Q: What does r2SCAN give for Mo3Ga2N2(0001) (P-6m2, no. 187)?
A: The γ_surf is 1.6 J m⁻².